Calculated properties

Bi3Al2Ga in P3m1, #156 by DFT (r2SCAN) -> polycrystalline shear modulus in the Voigt-Reuss-Hill approximation 24.87 GPa, E_VRH 62.80 GPa, single-crystal elastic constant C11 81.39 GPa, single-crystal elastic constant C12 27.22 GPa, single-crystal elastic constant C13 23.11 GPa, single-crystal elastic constant C33 86.88 GPa
GaAlLa2O6 in R-3, #148 by SevenNet-0 (machine-learned potential) -> polycrystalline shear modulus in the Voigt-Reuss-Hill approximation 76.87 GPa, E_VRH 199.8 GPa, single-crystal elastic constant C11 279.0 GPa, single-crystal elastic constant C12 130.1 GPa, single-crystal elastic constant C13 96.72 GPa, single-crystal elastic constant C33 294.1 GPa
Co2Ta in I4/mmm, #139 by DFT (r2SCAN) (remark: doubtful: the cell is unstable against strain in DFT) -> polycrystalline shear modulus in the Voigt-Reuss-Hill approximation 94.81 GPa, E_VRH 247.2 GPa, Poisson's ratio (Voigt–Reuss–Hill average) 0.304, longitudinal wave speed cL in a polycrystal 5.200 km s⁻¹, transverse acoustic velocity vT in polycrystalline form 2.760 km s⁻¹, Debye temperature derived from elastic moduli 387.7 K
MgCd6Te7 in R3m by PET-MAD-S 1.6+D3(BJ) (machine-learned potential) -> polycrystalline shear modulus in the Voigt-Reuss-Hill approximation 10.91 GPa, E_VRH 29.97 GPa, single-crystal elastic constant C11 58.20 GPa, single-crystal elastic constant C12 31.52 GPa, single-crystal elastic constant C13 28.65 GPa, single-crystal elastic constant C33 60.40 GPa
InNi2CoSb in P-6m2, #187 by MACE-MPA-0 (machine-learned potential) -> polycrystalline shear modulus in the Voigt-Reuss-Hill approximation 54.37 GPa, E_VRH 142.9 GPa, single-crystal elastic constant C11 212.3 GPa, single-crystal elastic constant C12 135.5 GPa, single-crystal elastic constant C13 60.61 GPa, single-crystal elastic constant C33 224.8 GPa
Mn2V6Zr in C2/m, #12 by PET-OMat-S (machine-learned potential) -> polycrystalline shear modulus in the Voigt-Reuss-Hill approximation 48.26 GPa, E_VRH 132.6 GPa, Poisson's ratio (Voigt–Reuss–Hill average) 0.373, longitudinal wave speed cL in a polycrystal 5.917 km s⁻¹, transverse acoustic velocity vT in polycrystalline form 2.660 km s⁻¹, Debye temperature derived from elastic moduli 373.2 K
PbZn2Ba2 in C2/c, #15 by PET-OMAD-S (machine-learned potential) -> polycrystalline shear modulus in the Voigt-Reuss-Hill approximation 12.74 GPa, E_VRH 33.10 GPa, Poisson's ratio (Voigt–Reuss–Hill average) 0.300, longitudinal wave speed cL in a polycrystal 2.572 km s⁻¹, transverse acoustic velocity vT in polycrystalline form 1.375 km s⁻¹, Debye temperature derived from elastic moduli 146.8 K
CuPt6Fe in P4/mmm, #123 by EAM (force field) -> polycrystalline shear modulus in the Voigt-Reuss-Hill approximation 76.69 GPa, E_VRH 210.1 GPa, single-crystal elastic constant C11 337.8 GPa, single-crystal elastic constant C12 234.3 GPa, single-crystal elastic constant C13 234.1 GPa, single-crystal elastic constant C33 337.4 GPa